DFT results

formula; space group; system; theory; remark; result
ScAl3; Pm-3m, No. 221; freestanding 1.73-nm-diameter nanowire oriented along the [100] direction, 56 atoms per unit cell, composition Al42Sc14, T = 300 K, transport along the wire axis; PBEsol on rescaled r2SCAN geometries; not checked against measurements; "ballistic conductance at E − E_F = -0.2 eV 10.6 G₀; ballistic conductance at E − E_F = -0.1 eV 10.3 G₀; ballistic conductance at E − E_F = +0.1 eV 9.64 G₀; ballistic conductance at E − E_F = +0.2 eV 11.3 G₀"
SiH2OCH3* → SiHOCH3* + H* on the Si-terminated NbSi2(10-12) surface; -; -; r2SCAN+rVV10//rev-vdW-DF2; "not checked against measurements; the surface itself rearranges"; reaction energy with each species adsorbed separately -0.27 eV
acetylacetone (enol) adsorbed on bare α-Al2O3(0001); -; coverage 0.73 per nm², reacted: split into C5H7O2 (on Al) and H (on O), 1 O-H bond opened; rev-vdW-DF2//r2SCAN+rVV10; other products may be lower; E_ads for reactive adsorption from the gas phase (negative if exothermic) -2.83 eV
elementary step MoBr4* → MoBr3* + Br* on I-covered Mo(110) with 5.3 preadsorbed I atoms per nm²; -; A = 1.12 nm²; rev-vdW-DF2; "this method missed its lab check on clean surfaces' barriers; the barrier may be too high, as the path starts above the reactants' lowest state; the layer rearranges into a higher form than its reference, and a lower one may exist; the barrier may be too low, as DFT didn't follow the whole path"; transition-state energy referenced to the vapor-phase reactant -1.95 eV
clean TiSi2(001) with the C54 structure; -; "MoO2Cl2 adsorbed on a full inhibitor layer of ethanol (bound by EtOH → C2H5O* + H*; 5.1 per nm²), less one molecule per cell,, supercell area of 1.57 nm²"; transition-state theory on optB88-vdW//r2SCAN+rVV10; "not checked against measurements; the slab has a lower form; with estimated vibrations"; "activation energy for molecular desorption from the Arrhenius equation at 400 °C 1.66 eV; log10 of the first-order rate constant for molecular desorption in s⁻¹ at 250 °C 1.9; log10 of the first-order rate constant for molecular desorption in s⁻¹ at 400 °C 5.5; log10 of the first-order rate constant for molecular desorption in s⁻¹ at 550 °C 7.7"
ScAl2; Fd-3m, No. 227; off-center C on the Al site; RPBE + defect scattering theory; not checked against measurements; dilute-limit defect resistivity per at.% 23.7 μΩ cm per at.%
the reaction CH3CH(CH2)CH3* → CH3C(CH2)CH3* + H* on Al/Ni-terminated NiAl(110); -; -; harmonic transition-state theory on RPBE//rev-vdW-DF2; -; "log10 k_fwd (s⁻¹) at 200 °C 6.3; log10 k_fwd (s⁻¹) at 300 °C 7.5; log10 k_fwd (s⁻¹) at 400 °C 8.3; lg(k_rev/s⁻¹) at 300 °C, site-normalised, unit coverages 4.1"
gaseous RhHCl⁻; -; anion of: chlorohydridorhodium; ωB97M-V//ωB97X-D3(BJ); -; spin multiplicity of the ground state 3
a-InGaZnO4 (cooling rate 270 K/ps); -; "In atom (bonded to 6 O; 3.69 Å from the defect) at interstitial H (charge -1; as H on metal; nearest metals Ga at 1.6 Å, Zn at 2.5 Å, Zn at 2.8 Å, Ga at 3.1 Å and Ga at 3.2 Å)"; LAK on r2SCAN geometries; "such values missed their lab check, which had only other elements; a learned potential made the glass; usually not the lowest form at this charge; the sign means little, as η is near 1"; ¹¹⁵In quadrupolar coupling constant C_Q 162 MHz
Ir5Sc2SiB2; P4/mbm, No. 127; at the r2SCAN equilibrium geometry; LAK; -; "Sharvin conductance per unit area through the (001) plane 0.559 ×10¹⁵ S/m²; Sharvin conductance per unit area through the (100) plane 0.172 ×10¹⁵ S/m²; Sharvin conductance per unit area through the (110) plane 0.175 ×10¹⁵ S/m²; Sharvin conductance per unit area through the (101) plane 0.530 ×10¹⁵ S/m²; Sharvin conductance per unit area through the (111) plane 0.505 ×10¹⁵ S/m²"
wurtzite GaN alloyed with Zn and Ti at 25% and 25% of the cation sites, respectively; -; zero stress, one Ga24Zn12Ti12N48 special quasirandom structure (SQS); r2SCAN+rVV10; -; "V/N_cation 23.33 Å³; c/a ratio 1.608; ⟨u⟩ 0.3794"
vacuum-separated ZrO2 (112) slab containing 6 cation planes and constructed from the tetragonal structure (space group P42/nmc); -; symmetry-restricted bare slab, Miller indices for a 3.6 × 3.6 × 5.2 Å cell; r2SCAN+rVV10; "not checked against measurements; keeps its phase only while its symmetry is held"; "interlayer separation Δz between cation planes 1 and 2 (plane 1 at the surface, two-face average) 1.382 Å; interlayer separation Δz between cation planes 2 and 3 (plane 1 at the surface, two-face average) 2.094 Å; interlayer separation Δz between cation planes 3 and 4 (plane 1 at the surface, two-face average) 1.597 Å"
gaseous BMe(NH2); -; name: amido(methyl)boron; PBE0-D3(BJ)//ωB97X-D3(BJ); not checked against measurements; "vertical ionization energy 7.54 eV; adiabatic ionization potential 6.16 eV"
H3PO4-induced Si-Br cleavage in Si(SiH3)3-Br (halogen-etched Si cluster model, aqueous); -; 3 added explicit waters, c(etchant) = 1 mol/L, along the associative path; ωB97M-V/SMD//B3LYP-D4; this method missed its lab check; "G(reactant complex) − G(separated reactants) at 25 °C 24.1 kJ mol⁻¹; ΔG_TS1 relative to the sum of the isolated reactants (Si–O bond making, T = 25 °C) 26.4 kJ mol⁻¹; Gibbs free energy of the intermediate (adduct) relative to the separated reactants at 25 °C 16.5 kJ mol⁻¹; ΔG_PC relative to isolated reactants (T = 25 °C) -2.2 kJ mol⁻¹"
amorphous In-Ga-Zn oxide (In:Ga:Zn = 1:3:6); -; "O atom (bonded to 1 In, 1 Ga and 1 Zn; 2.71 Å from the defect) at interstitial H (charge +1; as a hydroxyl; nearest metals Zn at 2.5 Å, In at 2.5 Å, Zn at 2.8 Å, In at 2.8 Å and Zn at 2.8 Å)"; LAK on r2SCAN geometries; "such values missed their lab check; a learned potential made the glass"; ¹⁷O quadrupolar coupling constant C_Q 4.07 MHz
SiCl2F_ads → SiCl2_ads + F_ads on silicon-terminated tetragonal MoSi2(112); -; -; optB88-vdW//rev-vdW-DF2; not checked against measurements; reaction energy with each species adsorbed separately -0.13 eV
the aqueous equilibrium [Fe(H2O)6]²⁺ + C2H7NO ⇌ [Fe(C2H7NO)(H2O)4]²⁺ + 2 H2O; -; ligand, in any protonation state: ethanolamine; PBE0-D3(BJ)/SMD//B3LYP-D4 with no outer waters; "the same calculation in ωB97M-V/SMD missed its lab check; the method's mean absolute error on like measurements is 8.8 log units"; base-10 logarithm of the binding constant K at 25 °C 6.2
gaseous CoS2⁻; -; quintet, anion of: cobalt disulfide; B2GP-PLYP-D3(BJ)//ωB97X-D3(BJ); "the triplet is spin-contaminated, so the true gap may differ much; a ground state's spin is unsure"; ΔE(quintet → triplet) excluding zero-point energy 0.58 eV
adsorbate-free W(110); -; intact adsorbed benzene, adsorbate coverage of 0.88 per nm²; r2SCAN on r2SCAN+rVV10 geometries; -; work function after adsorption 4.20 eV
N on O's site in amorphous In-Ga-Zn oxide (In:Ga:Zn = 1:3:2); -; at an O site originally bonded to Ga at 1.82 Å, Zn at 1.99 Å, Zn at 2.00 Å, Zn at 2.02 Å; r2SCAN; "a learned potential made the glass; not checked against measurements, and a related check on crystals missed; a single hole may be bound too weakly; one site in one model"; effective correlation energy U 0.24 eV
one Cu atom filling a monovacancy 2.2 Å beneath the Rh(111) surface; -; -; rev-vdW-DF2; -; "Cu height above the topmost atoms of the clean surface -2.20 Å; Cu displacement from the ideal lattice site 0.05 Å; shortest Cu–Rh distance 2.65 Å; Bader net atomic charge Q(Cu) 0.24 e; maximum host-atom displacement 0.04 Å"
fragmentation of CoF into cobalt and fluorine atoms in the vapor phase; -; -; PBE0-D3(BJ)//ωB97X-D3(BJ); "not checked against measurements; a ground state's spin is unsure"; BDE at 0 K 4.53 eV
BAs; F-43m, No. 216; 1/2[1-10](111) slip, shuffle-set slip, 2×10²⁰ valence-band holes per cubic centimeter; PBEsol on r2SCAN geometries; not checked against measurements; γ_usf with in-plane atomic positions held fixed and relaxation along the plane normal 2919 mJ/m²
OH-terminated a-MoO3 (4.1 OH/nm²) as a model for molybdenum native oxide; -; "reaction Hf(NMe2)4 → Hf(NMe2)3* + NMe2* (Hf(NMe2)4 = tetrakis(dimethylamido)hafnium) at a full inhibitor layer of (dimethylamino)trimethylsilane (bound by SiMe3(NMe2) + H* → SiC3H9* + C2H7N; 2.7 per nm²), less one molecule per cell,, supercell area of 1.46 nm²"; rev-vdW-DF2//r2SCAN+rVV10; "not checked against measurements; from a constrained structure, not a true saddle; one patch of a glass that a learned potential made"; "apparent activation energy relative to the separated reactants -0.02 eV; activation barrier relative to the adsorbed state 1.14 eV; transition-state destabilization by the inhibitor (positive if raised), inhibited minus uninhibited surface at their respective best sites 1.05 eV"
germanium-doped ZrO2, antipolar orthorhombic phase (Pbca), dopant concentration 6.25% of cation sites; -; epitaxially strained to the (001) plane of the polar phase at +1% biaxial strain, in its own lowest-energy orientation, single Zr30Ge2O64 SQS; HSE06 on r2SCAN+rVV10 geometries; not checked against measurements; energy relative to the polar orthorhombic Pca2_1 film 46.4 meV per formula unit
a-In–Ga–Zn–O with cation ratio In:Ga:Zn = 4:2:3; -; "O atom (bonded to 2 In, 1 Ga and 1 Zn; 3.45 Å from the defect) at interstitial H (charge +1; as a hydroxyl; nearest metals Zn at 2.5 Å, Zn at 2.5 Å, In at 2.5 Å, Ga at 2.8 Å and Ga at 2.8 Å)"; r2SCAN; "not checked against measurements; a learned potential made the glass; without the cell's charged background, about 0.2 eV higher per unit of positive charge; with the core hole its sign may differ"; "initial-state contribution to the O 1s binding energy shift from the average over O atoms in the defect-free film -0.04 eV; initial-state O 1s core-level binding energy shift relative to the same atom in the defect-free structure 0.09 eV"
gaseous ReOF2; -; name: difluorooxorhenium; PBE0-D3(BJ)//ωB97X-D3(BJ); not checked against measurements; "vertical ionization energy 9.62 eV; vertical electron affinity EA_v 1.34 eV"
amorphous In-Ga-Zn oxide (In:Ga:Zn = 5:1:6); -; "O atom (bonded to 2 In, 1 Ga and 1 Zn; 2.89 Å from the defect) at an O vacancy holding two H (charge +2; as one H on metal and a hydroxyl; the missing O was bonded to 1 In, 1 Ga and 1 Zn; nearest metals Zn at 1.7 Å, Ga at 2.0 Å, In at 2.8 Å, Zn at 3.3 Å and Zn at 3.3 Å)"; r2SCAN; "such values missed their lab check; a learned potential made the glass"; "¹⁷O quadrupolar coupling constant C_Q 3.24 MHz; EFG tensor asymmetry 0.73"
isolated neutral Zn–Au atom pair; -; classical trajectories on the repulsive branch of the lowest potential curve found, at the stated c.m. energy; scalar-relativistic ωB97M-V; not checked against measurements; "cross section for momentum transfer at an energy of 100 eV 4.68 Å²; cross section for momentum transfer at an energy of 300 eV 3.00 Å²; cross section for momentum transfer at an energy of 1000 eV 1.69 Å²; cross section for momentum transfer at an energy of 3000 eV 0.947 Å²"
interfacial Sn at coincident Mo(001)/TiN(001); -; areal solute density 1/0.79 nm⁻², commensurate 8:9 surface cells, θ = 45°, ε(TiN) = -0.7%, -0.7%; r2SCAN; "not checked against measurements; an idealized interface, with no sites tried inside the TiN"; E_seg,min (from a bulk Mo substitutional site, negative if bound) -1.32 eV
gas-phase reaction BH2Br → BBr + H2; -; -; RPBE//PBE0-D3(BJ); the same calculation in ωB97M-V missed its lab check on main-group barriers; Eyring activation enthalpy at 298 K (single step) 346.7 kJ mol⁻¹
perovskite SrTiO3 with 2 La for Sr and 1 Sr vacancy in 4 formula units; -; lowest arrangement found, stress-free, space group Amm2, pseudocubic axes a ≤ b ≤ c; PBEsol; not checked against measurements; "cell length a 3.836 Å; cell parameter along the b axis 3.881 Å; c-axis lattice constant 3.881 Å; volume per f.u. 57.78 Å³; mean octahedron–anion–octahedron bond angle 165.0 degrees"